At the HSE06 level, FrAgSnCl2F4 (C2) (+0.8% biaxial strain in the (001) plane) shows a volume per atom of 26.9 Å^3/atom.

At the LDA level, tetragonal FeRh4Zn2Sn (#123) shows a volume per atom of 13.5 Å^3/atom.

At the HSE06@PBE level, hexagonal ordered Ba0.5Sr0.5O (#187) (+2% strain applied along the [11-20] axis) shows a theoretical minimum direct energy gap of 4.458 eV.

At the r2SCAN+D3(BJ) level, hexagonal LuHI2 (#194) shows a theoretical electronic band gap of 3.22 eV.

According to LDA, tetragonal BaCu2O2 (#141) (+1.5% (110) biaxial strain) has a theoretical minimum direct energy gap of 1.465 eV.

At the PET-OMAD-S (machine-learned potential) level, monoclinic InGaAl4Sb4As2 (#8) shows a ΔHf of -0.17 eV atom⁻¹.

According to PBEsol, monoclinic MnPdPt2Ni2 (#10) has a net magnetization of 0.00 Bohr magnetons per atom.

At the r2SCAN level, orthorhombic Ga6AsP5 (#21) (ε = +1.6% along [010], all other strain components zero) shows an average nearest-neighbor distance ⟨dNN⟩ of 2.380 Å, a minimum first-shell distance around Ga of 2.373 Å and a longest Ga bond length in the first coordination shell of 2.439 Å.

According to MACE-MPA-0 (machine-learned potential), tetragonal LiCd2GaS4 (#82) has a volume per atom of 23.1 Å^3/atom.

According to PBEsol, trigonal In3AsSb2 (#164) (-0.8% strain applied along the [0001] axis) has a volume per atom of 25.8 Å^3/atom.

According to r2SCAN+rVV10, cubic LuNi2 (#227) (in the unit cell of ScNi2) has a near-Fermi-level density of states (DOS, window half-width ≈ 0.2 eV) of 0.516 states/eV per atom and a largest atomic spin magnetic moment of 0.000 μ_B.

According to r2SCAN-L, monoclinic Si5S6 (#12) has a near-Fermi-level density of states (DOS, window half-width ≈ 0.4 eV) of 0.297 states/eV per atom.

According to r2SCAN, tetragonal TiCo2Sn (#123) ((001) in-plane biaxial strain of +1%, no out-of-plane cell relaxation) has a softest optical mode frequency at q = 0 (negative if unstable) of 128.9 1/cm.

At the LDA level, tetragonal Ba2WCuO6 (#139) (remark: doubtful: the run may have ended in a false, metastable or unconverged electronic or spin state) shows a net magnetization of 0.00 Bohr magnetons per atom.

According to r2SCAN, tetragonal Sc2Cu2Ga (#127) (-1.2% strain applied along the [110] axis) (remark: doubtful) has a near-Fermi-level density of states (DOS, window half-width ≈ 0.2 eV) of 0.675 states/eV per atom and an elastic strain energy of 0.969 meV per atom.

According to TM, cubic PbS2 (#225) has a volume per atom of 24.8 Å^3/atom.